AlMg15Te8Se8 (space group Cm) / HSEsol / atomic volume: 29.2 Å³/atom
RhSr2H6 (space group Fm-3m) / r²SCAN / atomic volume: 12.2 Å³/atom
Th3BiCe8O24 (space group P3m1) / r²SCAN / atomic volume: 13.8 Å³/atom
bismuth iron garnet (Fe5Bi3O12) / r2SCAN+rVV10 / atomic volume: 12.4 Å³/atom
In2GaN3 (space group Pna21) / r²SCAN / atomic volume: 14.0 Å³/atom
Pt17ZnS36 (space group P2/m) / HSE06+D3 / atomic volume: 16.9 Å³/atom
MoHf4C5 (space group I4/m) / r²SCAN / atomic volume: 12.0 Å³/atom
Al20Ga3Nb5Sc2 (space group Cmmm) / r²SCAN / atomic volume: 16.1 Å³/atom